DFT results

With detailed balance with unit sticking on RPBE//rev-vdW-DF2, we obtain for MoOCl3/MoSi2(10-11) (hexagonal phase, Si termination) (remark: the same calculation in rev-vdW-DF2 missed its lab check on binding energies; some starts fell apart, so it may be short-lived) a log10 of the desorption rate constant in s⁻¹ (200 °C) of 6.0, a log10 of the desorption rate constant in s⁻¹ (300 °C) of 8.3 and a log10 of the desorption rate constant in s⁻¹ (400 °C) of 9.9. Calculations on monoclinic (P21/c) ZrO2 where Al and Y occupy 3.12% and 3.12% of the cation sites and compensating vacancies occupy 1.56% of the O sites (fully relaxed Zr30AlYO63 supercell, one special quasi-random structure) with HSE06 on r2SCAN+rVV10 geometries (remark: not checked against measurements) yield a theoretical band gap (counting any defect levels) of 5.25 eV. Calculations on a Sc substitutional on Hf in monoclinic HZO (space group Pc) (ordered alloy, lowest-energy configuration for each charge state) with DFT-HSE06 (remark: not checked against measurements) yield a relaxation volume (charge -1, Fermi level at the valence band top) of 0.8 Å³, a relaxation volume (charge -1, Fermi level at the conduction band bottom) of -1.0 Å³, a slope of the formation energy with tensile biaxial strain in the (001) plane (charge -1, Fermi level at the valence band top) of -2 meV/% and a slope of the formation energy with tensile strain under uniaxial stress along [100] (charge -1, Fermi level at the valence band top) of 23 meV/%. Calculations on the gas-phase dissociation GeMe3(SiH3)⁺ → GeMe3⁺ + SiH3 with ωB97M-V//ωB97X-D3(BJ) (remark: not checked against measurements) yield a dissociation energy at 0 K of 0.87 eV. With PBE0-D3(BJ), we obtain for the gas-phase reaction W(OMe)5 → WH(OMe)4 + HCHO (remark: not checked against measurements) a reaction enthalpy at 298 K of 200.5 kJ/mol and a reaction entropy at 298 K and 1 bar of 160 J/(mol K). With LAK on r2SCAN geometries, we obtain for an O atom (bonded to 4 In at 2.18 to 2.27 Å) in a-InGaZnO4 (cooling rate 270 K/ps) (pristine structure from quench run 8) (remark: such values missed their lab check; a learned potential made the glass) a quadrupole coupling C_Q of ¹⁷O of -1.82 MHz. Calculations on Ta-Si divacancy in Ta2Si (space group I4/mcm) with DFT-PBEsol (remark: the same calculation in r2SCAN missed its lab check on diffusion in compounds) yield a migration barrier (in the basal plane) of 1.31 eV, an activation energy of diffusion, formation plus migration (in the basal plane, stoichiometric crystal at 300 °C) of 6.52 eV, a migration barrier (along c) of 0.66 eV and an activation energy of diffusion, formation plus migration (along c, stoichiometric crystal at 300 °C) of 5.86 eV. Calculations on the gas-phase dissociative electron attachment e⁻ + TiEt → Ti⁻ + C2H5 with CCSD(T)//ωB97X-D3(BJ) (remark: not checked against measurements) yield a thermochemical threshold energy at 0 K of 1.86 eV. Calculations on wurtzite Ga0.75Sc0.25N alloyed with Al at 50% of the cation sites (zero pressure, single Al24Sc12Ga12N48 SQS realization, uniform (no nucleation or domain walls) switching through the layered hexagonal structure) with r2SCAN+rVV10 (remark: not checked against measurements) yield a switching barrier of 172.1 meV per formula unit and an energy of the reversed state relative to the start, with the dopants left in place of 2.8 meV per formula unit. Calculations on reacted EtSH (split into C2H5S (on Ga) and H (on N)) on bare GaN(10-10) (coverage 1.01 per nm²) with r2SCAN on r2SCAN+rVV10 geometries (remark: other products may be lower) yield a shift of the vacuum level by the adsorbate (relative to the adsorbate-free surface) of -0.04 eV. Calculations on SiI4 adsorbed on bare CoSi2(111), ending in a Si-Co-Si trilayer (coverage 0.91 per nm², reacted: split into SiI2 (on Co and Si) and 2 × I (on Co and Si), 2 I-Si bonds opened) with vdW-DF2 (remark: not checked against measurements; other products may be lower) yield a reactive adsorption energy from the gas (negative if exothermic) of -1.51 eV. Calculations on an O atom (bonded to 2 Ga and 1 Zn; 2.97 Å from the defect) at an O vacancy holding one H (charge -1; as H on metal; the missing O was bonded to 2 Ga and 2 Zn; nearest metals Zn at 1.9 Å, Ga at 2.1 Å, Ga at 2.1 Å, Zn at 2.2 Å and Zn at 3.2 Å) in gallium zinc oxide (amorphous, 1 Ga per 1 Zn) with DFT-r2SCAN (remark: not checked against measurements; a learned potential made the glass; metals trap two of the electrons, and in HSE06 such forms are almost never as stable as charge +1; without the cell's charged background, about 0.2 eV higher per unit of positive charge; with the core hole its sign may differ) yield an initial-state O 1s binding-energy shift (relative to its element's mean in the defect-free film) of -0.46 eV and an initial-state O 1s binding-energy shift (relative to the same atom without the defect) of -0.51 eV. With r2SCAN+rVV10//rev-vdW-DF2, we obtain for W(N(CH3)2)2 adsorbed on W(110) (remark: the same calculation in rev-vdW-DF2 missed its lab check) a formation energy (against W(s), CH4(g), NH3(g) and H2(g)) of 1.76 eV. Calculations on He in an interstitial site at the coherent twin boundary with (111) twin plane in cubic rhodium metal (space group Fm-3m) with RPBE on r2SCAN geometries (remark: not checked against measurements) yield a segregation energy (on the lowest site in the fault, negative if bound) of -0.137 eV. Calculations on a step running parallel to [011] on Al-terminated (100) terraces of cubic ruthenium aluminide (space group Pm-3m) (unreconstructed, one layer high, from the vicinal (3 -1 1) surface with terraces 6.3 Å wide, second lowest-energy edge termination in PBEsol at midway chemical potentials, whose least coordinated atom is Al with 4 neighbours, with 1 more Al atom per period than the crystal and its terraces would have, for the Al atom with 11 neighbours within 3.09 Å) with DFT-PBEsol yield an outward displacement from the bulk site (normal to the vicinal surface) of -0.08 Å and a mean change in its bond lengths from the bulk of -1.8 %. Calculations on the gas-phase reaction BaI2 → BaI + I with a collision-limit estimate on PBE0-D3(BJ) (remark: not checked against measurements) yield a log10 of an upper bound on the high-pressure rate constant in s⁻¹ (200 °C) of -24.1, a log10 of an upper bound on the high-pressure rate constant in s⁻¹ (300 °C) of -17.2 and a log10 of an upper bound on the high-pressure rate constant in s⁻¹ (400 °C) of -12.4. Calculations on an excess Li atom dissolved in OSG (SiCOH) with 1 methyl : 3 Si (q = +1, midgap Fermi level, mean over the most stable site in each supercell) with DD-PBE0 on r2SCAN geometries (remark: not checked against measurements; the glass is a bond-switching model) yield a solution energy (against a free Li atom) of -3.58 eV. With HSE06 on r2SCAN geometries, we obtain for a Ga atom (bonded to 5 O; 3.75 Å from the defect) at an O vacancy (charge +2; the missing O was bonded to 1 In and 2 Ga; nearest metals Ga at 1.7 Å, Ga at 1.9 Å, In at 2.2 Å, In at 3.2 Å and Ga at 3.5 Å) in indium gallium oxide (amorphous, 1 In per 2 Ga) (remark: such values missed their lab check; a learned potential made the glass) a quadrupole coupling C_Q of ⁷¹Ga of 15.6 MHz. Calculations on a Mn substitutional on Zn in zinc oxide (charge +2, spin 3/2, about Cs symmetry, nucleus: O with 1 Mn at 1.77 Å and 3 Zn at 2.13 to 2.15 Å, 1.77 Å from the atom with the most spin) with PBEsol on HSE06 geometries yield an isotropic ¹⁷O hyperfine coupling a of -2.70 MHz, an axial ¹⁷O hyperfine coupling b (A∥ = a + 2b) of 5.10 MHz, a quadrupole coupling eQVzz/h of ¹⁷O of -3.72 MHz and a net spin on the atom (in its Voronoi cell) of 0.058 electrons. Calculations on gaseous HNO3 (name: nitric acid) with binary-encounter-Bethe (BEB) theory on Hartree-Fock orbitals with an ωB97M-V threshold yield a peak total electron-impact ionization cross section of 5.41 Å². Calculations on HF on an unpassivated Si0.5Ge0.5(100) film surface, buckled dimers, primitive (2×2) reconstruction (0.82 intact molecules per nm²) with r2SCAN+rVV10 (remark: one random arrangement of the alloy) yield a shortest bond from adsorbate F to surface Si of 2.34 Å and a largest change in F-H bond length on adsorption of 0.033 Å. Calculations on the reaction Al(dmap)Cl2* → AlCl2* + dmap* on Al/Ni-terminated NiAl(110) (dmap: 1-dimethylamino-2-propoxide) with harmonic transition-state theory on rev-vdW-DF2 (remark: this method missed its lab check on barriers; DFT didn't follow the whole path) yield a log10 of the backward rate constant in s⁻¹ (300 °C, per site at unit coverages) of 8.7 and a log10 of the reaction probability per collision from the gas (300 °C) of -0.8. Calculations on the gas-phase dissociative ionization e⁻ + tfac → CH3C(O)CHCCF3⁺ (as loosely held pieces) + O + 2 e⁻ (parent molecule: the neutral radical of the trifluoroacetylacetonato ligand) with ωB97M-V//ωB97X-D3(BJ) (remark: not checked against measurements) yield a thermochemical threshold energy at 0 K of 13.01 eV. Calculations on the reaction Ru(EtCp)2 → C14H17Ru* + H* (by C-H scission; Ru(EtCp)2 = bis(ethylcyclopentadienyl)ruthenium) at a full inhibitor layer of 3-hexyne (bound by hexyne → C6H9* + ½ H2; 3.3 per nm²), less one molecule per cell, on bare Mo(110) (1.54 nm² cell) with rev-vdW-DF2//r2SCAN+rVV10 (remark: not checked against measurements) yield a transition-state energy (relative to the separated reactants) of 0.13 eV, an activation barrier (from the adsorbed state) of 0.75 eV, a shift of the transition-state energy by the inhibitor (inhibited less uninhibited surface, each at its best site) of 2.83 eV and a reaction energy (from the separated reactants to the adsorbed products) of -0.88 eV.